Calculated properties

| Formula | Space group | Functional | Atomic volume [A^3/atom] |
|---|---|---|---|
| EuBiO$_{2}$(NO$_{3}$) | Cm, no. 8 | DFT (r2SCAN) | 14.0 |
| Mo2Al13 | P-1 | DFT (r2SCAN) | 15.9 |
| Ti$_{2}$Mn$_{2}$CoIrSi$_{2}$ | P-4m2, no. 115 | DFT (r2SCAN) | 12.1 |
| La$_{2}$Rh$_{4}$BiSb$_{3}$ | P-4m2, no. 115 | DFT (r2SCAN) | 22.3 |
| MgTiZn$_{6}$ | P4/mmm, no. 123 | DFT (r2SCAN) | 15.1 |
| La$_{4}$BiSb$_{2}$P | P2/m, no. 10 | r2SCAN+rVV10 | 33.4 |
| RbGdCdSe$_{3}$ | Cmcm, no. 63 | r2SCAN+rVV10 | 29.8 |
| CsNbOCl4 | C2 | r2SCAN+rVV10 | 25.9 |
| AuCrO$_{4}$ | P2$_{1}$/m, no. 11 | r2SCAN+U | 14.6 |
| YNiGa3Al | Cmcm | DFT (r2SCAN) | 16.8 |
| Zr$_{2}$Ir$_{2}$Al | Immm, no. 71 | DFT (r2SCAN) | 18.1 |
| Cs2Mn2Cl7 | Cmmm | r2SCAN+U+rVV10 | 30.1 |
| BaGeO$_{3}$ | P-1, no. 2 | DFT (r2SCAN) | 17.1 |
| Ta$_{2}$Pt$_{9}$Al | P4/mmm, no. 123 | DFT (r2SCAN) | 15.4 |
| CeOBr$_{2}$ | P2$_{1}$/m, no. 11 | r2SCAN+rVV10 | 24.7 |
| SrRhPt$_{2}$Ga$_{4}$ | R-3m, no. 166 | DFT (r2SCAN) | 18.3 |
| SrIn$_{2}$Cl$_{8}$ | P2/c, no. 13 | r2SCAN+rVV10 | 29.3 |
| Na$_{2}$AgCuBr$_{6}$ | P1, no. 1 | r2SCAN+rVV10 | 26.3 |
| YRu$_{3}$Si$_{2}$ | P6/mmm, no. 191 | DFT (r2SCAN) | 16.0 |
| Na$_{2}$PuAlH$_{8}$ | P2/m, no. 10 | DFT (r2SCAN) | 10.1 |
| Ba$_{2}$Ni | C2/m, no. 12 | r2SCAN+rVV10 | 43.4 |
| Zr3Pd4Bi4 | Pm | DFT (r2SCAN) | 22.7 |
| NiPdPtGa | Pmmm | DFT (r2SCAN) | 13.6 |
| Pd2CuAu | P4/mmm | DFT (r2SCAN) | 14.7 |
| Ni$_{2}$AuSn | Pmmn, no. 59 | DFT (r2SCAN) | 14.4 |
| SrRhF$_{5}$ | P2$_{1}$/c, no. 14 | DFT (r2SCAN) | 13.5 |
| RaMgAs$_{2}$ | Fmm2, no. 42 | r2SCAN+rVV10 | 28.4 |
| V2Rh3Ir3 | Pm | DFT (r2SCAN) | 13.6 |
| C$_{13}$H$_{12}$N$_{4}$O$_{3}$S | P2$_{1}$/m, no. 11 | r2SCAN+rVV10 | 9.8 |
| C$_{23}$H$_{15}$BrO | P2$_{1}$, no. 4 | r2SCAN+rVV10 | 9.8 |
| CaCrSi2O6 | C2/c | r2SCAN+U | 11.5 |
| RbMgPuBr$_{6}$ | P-31c, no. 163 | r2SCAN+U | 38.0 |